DFT results

## Al₄SiO₈ (001) surface (C2/m, monoclinic), 22.3 Å thick film
DFT-LDA results
valence band maximum below the vacuum level: 6.88 eV